Calculated properties

| crystal | space group | case | functional | remark | result |
|---|---|---|---|---|---|
| YLuAu2In4 | Amm2 | on the lattice of YLuNi2In4 | DFT (PBEsol) | - | mean density of states in a window of roughly ±0.2 eV centred on EF 0.374 states/eV per atom |
| ZnMgC2N4 | #166 | - | DFT (LDA) | doubtful: it includes the strain energy of another functional's geometry | E_f -0.5 eV per atom |
| Pt2CuZn | Pmmm | - | DFT (LDA) | doubtful: it includes the strain energy of another functional's geometry | ΔE (vs. I4/mmm phase) 7.17 meV atom⁻¹ |
| GeTiO3 | #99 | - | SCAN | - | calculated Eg^dir 3.001 eV |
| In3Ag13 | #38 | uniaxial strain ∥ [100]: +2%, transverse dimensions constant | DFT (PBEsol) | - | mean density of states in a window of roughly ±0.4 eV centred on EF 0.295 states/eV per atom; strain energy per atom 3.229 meV atom⁻¹; uniaxial stress (+ tensile, − compressive) 2.454 GPa |
| CrV3C4 | #123 | - | HSEsol | - | cell volume per atom 8 Å3/atom |
| AlGa4P2As3 | #44 | -1.2% equibiaxial strain in (010) | DFT (PBEsol) | doubtful | extinction coefficient k at 589 nm 0.382 |
| Nb2Ru2C3 | #12 | +2% equibiaxial strain in (010) | DFT (r2SCAN) | - | maximum distance from C to its first-shell neighbors 2.270 Å; strain perpendicular to the (010) plane -1.501 % |
| FeCrH | #51 | - | hybrid DFT (HSE06) | - | calculated E_gap 0.0 eV |
| CoNaCs2C6N6 | #225 | - | DFT (r2SCAN) | doubtful | harmonic mean of the directional hole effective masses 4.570 m_e |
| NaHoS2 | R-3m | - | hybrid DFT (HSE06) | not the ground state | calculated E_gap 3.2 eV |
| TiW6Al | R-3m | - | MS1 | - | cell volume per atom 16 Å3/atom |
| CaScSb2 | I4/mmm | +3.6% biaxial strain in the (001) plane | DFT (LDA) | - | cell volume per atom 28 Å3/atom |
| Si5GeC4 | #44 | uniaxial strain ∥ [100]: +2%, transverse dimensions constant | PET-MAD-S 1.6 (machine-learned potential) | - | strain energy per atom 4.761 meV atom⁻¹; uniaxial stress (+ tensile, − compressive) 6.297 GPa |
| HgMg2Se2Te | #36 | - | hybrid DFT (HSE06) | - | ρ 5.044 g/cm³; average distance from each atom to its closest neighbor 2.635 Å; cell length a 13.12 Å; b-axis lattice constant 7.529 Å; cell length c 7.127 Å; average of the 4 shortest interatomic distances from the Hg site 2.763 Å |
| CsK3Cl8F4 | I4/mmm | - | PET-MAD-S 1.6 (machine-learned potential) | - | elastic constant C44 0.33 GPa; Poisson's ratio (Hill) 0.377 |